Computed values

| compound | space group | method | remark | result |
|---|---|---|---|---|
| Ag2InGaS4 | I-4 | DD-r2SCANH with spin-orbit coupling | - | lowest direct band-to-band transition energy minus band gap in DD-r2SCANH 0.00 eV |
| orthorhombic MgSiN2 (010)/cubic Rb2S (111) interface | - | r2SCAN+rVV10 with HSE06 band edges | - | valence-band offset (MgSiN2 minus Rb2S) -0.524 eV; conduction-band offset (MgSiN2 minus Rb2S) 2.10 eV |
| fcc Cu (100)/monoclinic ScTaO4 (110) Schottky contact | - | r2SCAN+rVV10 with HSE06 band edges | this method failed a lab check: a barrier's change between two metals on one substrate | electron Schottky barrier 1.77 eV; hole Schottky barrier 4.03 eV |
| Fm-3m Rb2PbCl6(100) on Pbca HfO2(010) | - | r2SCAN+rVV10 with HSE06 band edges | - | valence-band offset (Rb2PbCl6 minus HfO2) -0.222 eV; conduction-band offset (Rb2PbCl6 minus HfO2) -3.95 eV |
| Ni (111)/ZnO (10−10) stack | - | r2SCAN+rVV10 | this method failed a lab check: a work of adhesion's change between two substrates | reversible work per unit area to separate the interface into two free surfaces 1.87 J m⁻²; effective work of adhesion min(W_sep, 2γ_metal) 1.87 J m⁻²; contact angle θ 104 degrees |
| γ′-Cu3Al (001) on top of fcc Co (111) | - | r2SCAN+rVV10 | - | work per unit area to separate the interface into two free surfaces 3.79 J m⁻²; shortest distance across the interface 2.44 Å; contact potential difference -0.386 eV |
| bcc Li (111) on top of α2-Ti3Al (0001) | - | r2SCAN+rVV10 | - | work per unit area to separate the interface into two free surfaces 1.99 J m⁻²; shortest distance across the interface 2.78 Å; contact potential difference -1.43 eV |
| cubic NiAl (110) on top of tetragonal SrAu2O4 (110) | - | r2SCAN+rVV10 | - | shortest distance across the interface 1.73 Å; interfacial dipole -0.252 eV |